Computed values

Pt4Ag (I4/m), (101) surface, 9.9 Å film | DFT-HSE06 (remark: doubtful: it includes the strain energy of another functional's geometry) | surface energy γ 1.95 J m-2
tetragonal Sc4Pd5Ag (No. 123) | DFT-r2SCAN | formation energy per atom -0.82 eV/atom
(100) tetragonal MgNi2Si2 surface (No. 139), 7.6 Å film | DFT-HSE06 | work function 4.65 eV
monoclinic GeS2O8 (No. 12), P replacing O (site 2 of 3), 1 in 24 | r²SCAN+D3(BJ)-ATM (remark: doubtful: it includes the strain energy of another functional's geometry) | ΔE_sub 4.76 eV
tetragonal La2Ir4CuP3 (No. 115), Ca replacing La, 1 in 6 | DFT-PBEsol | ΔE_sub 0.82 eV
(100) beta-WB surface (No. 63), 9.5 Å film | DFT-r2SCAN | surface energy γ 3.83 J m-2
akimotoite (MgSiO3) (R-3), Ta substituting for Mg, 1 in 8 | DFT-PBEsol | net spin magnetisation per cell 3 μB | maximum local spin moment 1.354 μB
(100) tetragonal Nb6VPd surface (No. 139), 11.4 Å film | DFT-r2SCAN | mean nearest-neighbour (NN) spacing 2.714 Å | slab thickness d between the centres of the outermost atoms 9.189 Å | separation of the closest pair of atoms 2.663 Å